Calculated properties

monoclinic Sr2AgIn3 in Cm, monoclinic / GGA-PBEsol / lowest optical-branch frequency at the BZ center (negative for an imaginary mode) 60.31 cm⁻¹ / electron-phonon coupling strength λ 0.387 / mean free path le of conduction electrons at room temperature 6.467 nm
orthorhombic ZnTaPt2 in Pmm2, orthorhombic / PET-OMAD-S (machine-learned potential) / lowest optical-branch frequency at the BZ center (negative for an imaginary mode) 54.91 cm⁻¹
monoclinic ZnCd3SSe2Te in Cm, monoclinic, +3% uniaxial strain along [010] / Stillinger-Weber (force field) / lowest optical-branch frequency at the BZ center (negative for an imaginary mode) 67.12 cm⁻¹
cubic Al4N3P in P-43m, cubic / GGA-PBEsol / lowest optical-branch frequency at the BZ center (negative for an imaginary mode) 236.8 cm⁻¹ / mean phonon thermal conductivity κph at a temperature of 300 K 63.82 W/(m·K) / orientation-averaged phonon thermal conductivity at room temperature for isotopically pure material 63.83 W/(m·K)
trigonal Hf3Pt2SSe9 in P3m1, trigonal / r2SCAN+rVV10 / lowest optical-branch frequency at the BZ center (negative for an imaginary mode) 12.66 cm⁻¹
MgPtO3 in Cmcm / PET-OMAD-S (machine-learned potential) / lowest optical-branch frequency at the BZ center (negative for an imaginary mode) 83.86 cm⁻¹
cubic Na3AuO in Pm-3m, cubic / GGA-PBEsol / lowest optical-branch frequency at the BZ center (negative for an imaginary mode) 81.73 cm⁻¹ / linear birefringence (e-ray index minus o-ray index) 0.000
CsKCd2SPo2 in Cm, +3.6% biaxial strain in the (001) plane, other dimensions held / GGA-PBEsol / lowest optical-branch frequency at the BZ center (negative for an imaginary mode) 34.05 cm⁻¹
orthorhombic GaAl2N3 in Immm, orthorhombic, at 2 GPa / r²SCAN / lowest optical-branch frequency at the BZ center (negative for an imaginary mode) 209.4 cm⁻¹ / mean phonon thermal conductivity κph at a temperature of 300 K 29.05 W/(m·K) / orientation-averaged phonon thermal conductivity at room temperature for isotopically pure material 29.29 W/(m·K)
rhombohedral Cd4MgSTe4 in R3m, rhombohedral / GGA-PBEsol / lowest optical-branch frequency at the BZ center (negative for an imaginary mode) 20.60 cm⁻¹
trigonal Zr2PtS3Se3 in P3m1, trigonal / r2SCAN+D3(BJ) / lowest optical-branch frequency at the BZ center (negative for an imaginary mode) 24.16 cm⁻¹
tetragonal CoPt2Cu in P4/mmm, tetragonal / r²SCAN / lowest optical-branch frequency at the BZ center (negative for an imaginary mode) 82.15 cm⁻¹
monoclinic AuPbCl3 in Pm, monoclinic / GGA-PBEsol / lowest optical-branch frequency at the BZ center (negative for an imaginary mode) 42.87 cm⁻¹ / average high-frequency dielectric constant 3.968 / n_avg (long-wavelength limit, mean over directions) 1.992
tetragonal Ta2Co in I4/mcm, tetragonal / EAM (force field) / lowest optical-branch frequency at the BZ center (negative for an imaginary mode) 68.14 cm⁻¹
3R-NbS2 / optB88-vdW / lowest optical-branch frequency at the BZ center (negative for an imaginary mode) 207.4 cm⁻¹
monoclinic AlBiO3 in C2/m, monoclinic, -1% biaxial strain in the (001) plane / HSE / lowest optical-branch frequency at the BZ center (negative for an imaginary mode) 74.00 cm⁻¹
Au2Cu in P4/nmm / HSEsol / lowest optical-branch frequency at the BZ center (negative for an imaginary mode) 55.12 cm⁻¹
tetragonal CaWO4 in I4_1/a, tetragonal, +2.25% shear strain between [001] and [110] / r²SCAN / lowest optical-branch frequency at the BZ center (negative for an imaginary mode) 84.43 cm⁻¹ / average high-frequency dielectric constant 3.606 / n_avg (long-wavelength limit, mean over directions) 1.899; vs observed: unstrained CaWO4 (I41/a): electronic permittivity = 3.5 (single crystal, along c); unstrained CaWO4 (tetragonal, I41/a): refractive index = 1.92 (anisotropic)
tetragonal Cu2HgSnS4 in I-42m, tetragonal, -0.8% uniaxial strain along [100] / MACE-MPA-0 (machine-learned potential) / lowest optical-branch frequency at the BZ center (negative for an imaginary mode) 45.22 cm⁻¹
SrNiSi in P4/nmm, -0.5% biaxial strain in the (001) plane / HSE / lowest optical-branch frequency at the BZ center (negative for an imaginary mode) 78.76 cm⁻¹
orthorhombic HgZn3STe3 in Amm2, orthorhombic / Stillinger-Weber (force field) / lowest optical-branch frequency at the BZ center (negative for an imaginary mode) 56.86 cm⁻¹
Ta2Ag in P4/nmm / HSE / lowest optical-branch frequency at the BZ center (negative for an imaginary mode) 82.13 cm⁻¹
tetragonal Pd4Ag3 in I4/mmm, tetragonal, on the lattice of Au4Ag3 / GGA-PBEsol / lowest optical-branch frequency at the BZ center (negative for an imaginary mode) 42.82 cm⁻¹
trigonal In2Ga2STe3 in P3m1, trigonal / PET-OMAD-S+D3(BJ) (machine-learned potential) / lowest optical-branch frequency at the BZ center (negative for an imaginary mode) 22.49 cm⁻¹
monoclinic Ba4Cu2Sb3P in Cm, monoclinic / PET-MAD-S 1.6 (machine-learned potential) / lowest optical-branch frequency at the BZ center (negative for an imaginary mode) 55.57 cm⁻¹
monoclinic Cu2GeO3 in Cc, monoclinic / GGA-PBEsol / lowest optical-branch frequency at the BZ center (negative for an imaginary mode) 61.35 cm⁻¹
HfZr2TiO8 in P-42m, -0.5% biaxial strain in the (100) plane / r²SCAN / lowest optical-branch frequency at the BZ center (negative for an imaginary mode) 116.1 cm⁻¹ / average high-frequency dielectric constant 5.243 / n_avg (long-wavelength limit, mean over directions) 2.290
hexagonal ScCuSi in P6_3/mmc, hexagonal, +0.8% biaxial strain in the (0001) plane / HSE / lowest optical-branch frequency at the BZ center (negative for an imaginary mode) -163.2 cm⁻¹
LiSc2TaO6 in R3, +1.5% biaxial strain in the (0001) plane / r²SCAN / lowest optical-branch frequency at the BZ center (negative for an imaginary mode) 157.6 cm⁻¹
monoclinic Cu2SiS3, +1.8% shear strain between [010] and [100] / MACE-MPA-0 (machine-learned potential) / lowest optical-branch frequency at the BZ center (negative for an imaginary mode) 59.28 cm⁻¹
tetragonal Ti6In2O in P4/mmm, tetragonal / MACE-MPA-0 (machine-learned potential) / lowest optical-branch frequency at the BZ center (negative for an imaginary mode) 107.3 cm⁻¹
triclinic PdPtSn2S8 in P-1, triclinic / PET-MAD-S 1.6+D3(BJ) (machine-learned potential) / lowest optical-branch frequency at the BZ center (negative for an imaginary mode) 80.19 cm⁻¹